First-principles data

Compound; Symmetry; Case; Theory; Remark; Result
PbSi11; P3m1; silicon-site arsenic (As(Si)) (site 5 of 11), 1 of 44 replaced; r²SCAN; -; DOS near E_F (about ±0.4 eV) 0.126 states/eV per atom
Co3NiSi8; Pm-3m; neutral nickel on the silicon site (Ni(Si)), supercell size: 24 atoms; PBE; -; DOS near E_F (about ±0.4 eV) 0.409 states/eV per atom
SnSiGe2; R3m; -; r²SCAN; -; DOS near E_F (about ±0.4 eV) 0.063 states/eV per atom
TaNb5N6; P-62m; -; PBE; -; "DOS near E_F (about ±0.4 eV) 0.115 states/eV per atom; Voigt–Reuss–Hill shear modulus 218.9 GPa; E_VRH 533.8 GPa; single-crystal elastic constant C11 578.6 GPa; single-crystal elastic constant C12 201.5 GPa; single-crystal elastic constant C13 133.1 GPa"
IrCoCuAl3; P4mm; neutral copper vacancy (V(Cu)), supercell size: 24 atoms; r²SCAN; -; "DOS near E_F (about ±0.4 eV) 0.257 states/eV per atom; spin polarization near the Fermi level 1.52 %; highest spin magnetic moment among all atomic sites 0.785 μB"
SrPt2; Fd-3m; neutral platinum vacancy (V(Pt)), supercell size: 24 atoms; PBEsol; -; DOS near E_F (about ±0.4 eV) 0.545 states/eV per atom
VCuO4; Imma; vanadium-site chromium (Cr(V)), with 16.7% chromium; LDA; -; DOS near E_F (about ±0.4 eV) 0.340 states/eV per atom
HfZrCSe; R3m; with -2.4% equibiaxial strain applied parallel to (0001); PBE; -; DOS near E_F (about ±0.4 eV) 0.312 states/eV per atom
Ba3TaTi2O9; P-3m1; neutral oxygen vacancy (V(O)) (next to 1 Ta and 1 Ti), supercell size: 30 atoms; PBEsol; -; DOS near E_F (about ±0.4 eV) 0.307 states/eV per atom
θ-Al2Cu; I4/mcm; -; LDA; -; DOS near E_F (about ±0.4 eV) 0.340 states/eV per atom
LaIrSi3; I4mm; -; PBEsol; -; DOS near E_F (about ±0.4 eV) 0.321 states/eV per atom
HfTiH4; R-3m; -; r2SCAN+rVV10; -; DOS near E_F (about ±0.4 eV) 0.357 states/eV per atom
HfTaS3Se; P3m1; hafnium-site yttrium (Y(Hf)), 1 of 4 replaced; optB88-vdW; -; DOS near E_F (about ±0.4 eV) 0.349 states/eV per atom
WTi3C4; R-3m; titanium-site molybdenum (Mo(Ti)) (site 2 of 2), 1 of 12 replaced; r²SCAN; -; DOS near E_F (about ±0.4 eV) 0.309 states/eV per atom
Ti7NbN8; C2/m; neutral nitrogen vacancy (V(N)) (site 4 of 4), supercell size: 32 atoms; r²SCAN; -; DOS near E_F (about ±0.4 eV) 0.410 states/eV per atom
EuCd2As2; P-3m1; europium-site yttrium (Y(Eu)), 1 of 6 replaced; PBEsol; -; "DOS near E_F (about ±0.4 eV) 0.572 states/eV per atom; spin polarization near the Fermi level 62.56 %; total magnetic moment per cell 35.45 μB; highest spin magnetic moment among all atomic sites 6.788 μB"
MnFe2NiB2; Fmm2; -; r²SCAN; -; "DOS near E_F (about ±0.4 eV) 0.483 states/eV per atom; spin polarization near the Fermi level -25.39 %; highest spin magnetic moment among all atomic sites 2.856 μB"
TiV2W3N6; Imm2; -; PBEsol; -; DOS near E_F (about ±0.4 eV) 0.367 states/eV per atom
HfZr2Ti3NiAl2; Amm2; -; LDA; -; "DOS near E_F (about ±0.4 eV) 1.056 states/eV per atom; mixing enthalpy with respect to Amm2 Hf3Ti3NiAl2 and Amm2 Zr3Ti3NiAl2 8.664 meV atom⁻¹"
NbC (niobium(IV) carbide); F-43m; niobium-site aluminum (Al(Nb)), 1 of 16 replaced; PBE; -; DOS near E_F (about ±0.4 eV) 0.485 states/eV per atom
BaTiGe; P4/nmm; germanium-site indium (In(Ge)), 12.5% In doping, -1.6% biaxial strain in the (001) plane; PBEsol; -; DOS near E_F (about ±0.4 eV) 1.276 states/eV per atom
YCo4B; P6/mmm; yttrium-site hafnium (Hf(Y)) (20-fold site), 1 of 6 replaced; PBEsol; -; "DOS near E_F (about ±0.4 eV) 1.135 states/eV per atom; spin polarization near the Fermi level -44.93 %; highest spin magnetic moment among all atomic sites 1.380 μB"
ZrTiSi4; Amm2; neutral zirconium vacancy (V(Zr)), supercell size: 30 atoms; optB88-vdW; -; DOS near E_F (about ±0.4 eV) 0.280 states/eV per atom
TaMo3S4Se4; P3m1; neutral selenium vacancy (V(Se)) (site 2 of 4), supercell size: 36 atoms; rev-vdW-DF2; -; DOS near E_F (about ±0.4 eV) 0.249 states/eV per atom
mitrofanovite Pt3Te4; R-3m; neutral Te vacancy (site 1 of 2), 28-atom cell; PBEsol; -; DOS near E_F (about ±0.4 eV) 0.394 states/eV per atom
TaNbC; P3m1; V substituting for Nb, 16.7% V; PBE; -; DOS near E_F (about ±0.4 eV) 0.400 states/eV per atom
CaLaCd2; Fm-3m; neutral lanthanum on the cadmium site (La(Cd)), supercell size: 32 atoms; PBEsol; -; DOS near E_F (about ±0.4 eV) 0.826 states/eV per atom
hcp Ag; P63/mmc; neutral Ag interstitial, under -0.75% of biaxial strain in the (0001) plane, 36-atom cell; r²SCAN; doubtful; DOS near E_F (about ±0.4 eV) 0.286 states/eV per atom
NbW2MoSe8; Pmm2; neutral selenium on the tungsten site (Se(W)) (site 1 of 2), supercell size: 24 atoms; PBE+D3(BJ); -; DOS near E_F (about ±0.4 eV) 0.447 states/eV per atom
SrLaFe2O6; R32; neutral La-on-Fe antisite, 40-atom cell; PBEsol; -; "DOS near E_F (about ±0.4 eV) 0.362 states/eV per atom; spin polarization near the Fermi level -59.18 %; total magnetic moment per cell 21.34 μB; highest spin magnetic moment among all atomic sites 2.756 μB"
KCu4As2; R-3m; arsenic-site tin (Sn(As)), 1 of 8 replaced; PBE; -; DOS near E_F (about ±0.4 eV) 0.273 states/eV per atom
Li4AgCuBi2; R3m; -; SCAN; -; DOS near E_F (about ±0.4 eV) 0.063 states/eV per atom